First-principles data

compound	functional	result
Mg(OH)2/MoSSe van der Waals heterostructure	r2SCAN+rVV10 with HSE06 band edges	conduction band offset of Mg(OH)2 with respect to MoSSe 2.63 eV
HfNBr/PbI2 van der Waals heterostructure	r2SCAN+rVV10 with HSE06 band edges	conduction band offset of HfNBr with respect to PbI2 0.229 eV
WTe2 on MoSTe	r2SCAN+rVV10 with HSE06 band edges	conduction band offset of WTe2 with respect to MoSTe -0.304 eV
CaI2/Bi2Te2S van der Waals heterostructure	r2SCAN+rVV10 with HSE06 band edges	conduction band offset of CaI2 with respect to Bi2Te2S 2.46 eV
SrFI/In2Se3-oct van der Waals heterostructure	r2SCAN+rVV10 with HSE06 band edges	conduction band offset of SrFI with respect to In2Se3-oct 3.59 eV
Cu2WS4/phosphorene van der Waals heterostructure	r2SCAN+rVV10 with HSE06 band edges	conduction band offset of Cu2WS4 with respect to phosphorene -0.0159 eV
WS2 on HfNI	r2SCAN+rVV10 with HSE06 band edges	conduction band offset of WS2 with respect to HfNI 0.0623 eV
WSi2N4/MgAl2S4 van der Waals heterostructure	r2SCAN+rVV10 with HSE06 band edges	conduction band offset of WSi2N4 with respect to MgAl2S4 -0.0650 eV
MoSe2/Bi2Se3 van der Waals heterostructure	r2SCAN+rVV10 with HSE06 band edges	conduction band offset of MoSe2 with respect to Bi2Se3 1.54 eV
MoSSe/PbBi2Te4 van der Waals heterostructure	r2SCAN+rVV10 with HSE06 band edges	conduction band offset of MoSSe with respect to PbBi2Te4 1.34 eV
GaSe/MoSTe van der Waals heterostructure	r2SCAN+rVV10 with HSE06 band edges	conduction band offset of GaSe with respect to MoSTe -0.0540 eV
WTe2/MoxW1−xS2 (x = 0.75) van der Waals heterostructure	r2SCAN+rVV10 with HSE06 band edges	conduction band offset of WTe2 with respect to Mo0.75W0.25S2 0.435 eV
PtTeS/PtSe2 van der Waals heterostructure	r2SCAN+rVV10 with HSE06 band edges	conduction band offset of PtTeS with respect to PtSe2 -0.960 eV
MoSeTe/MgAl2S4 van der Waals heterostructure	r2SCAN+rVV10 with HSE06 band edges	conduction band offset of MoSeTe with respect to MgAl2S4 -0.454 eV
MoSSe/HfS2 van der Waals heterostructure	r2SCAN+rVV10 with HSE06 band edges	conduction band offset of MoSSe with respect to HfS2 1.19 eV
WSe2 on HfSSe	r2SCAN+rVV10 with HSE06 band edges	conduction band offset of WSe2 with respect to HfSSe 1.24 eV